First-principles data

formula; space group; case; theory; remark; isotropic ⁶³Cu hyperfine coupling a [MHz]
wurtzite zinc oxide; P6_3mc; Cu substitutional on Zn paired with a Li substitutional on Zn, charge 0, spin 1, about Cs symmetry, nucleus: Cu with 4 O at 1.85 to 1.92 Å, part of the defect and with the most spin; DD-PBE0 on HSE06 geometries; "transition-metal guests' couplings missed their lab check; much of the isotropic part may be the PAW potential's error; the orbital term is left out, and may be large"; -266
m-hafnium oxide; -; Mg substitutional on Hf paired with Cu at an interstitial site, charge 0, spin 1/2, about C1 symmetry, nucleus: Cu with 4 O at 1.90 to 1.95 Å, 1 Mg at 2.46 Å and 1 Hf at 2.65 Å, part of the defect and with the most spin; r²SCAN on HSE06 geometries; "transition-metal guests' couplings missed their lab check; much of the isotropic part may be the PAW potential's error; the orbital term is left out, and may be large"; -330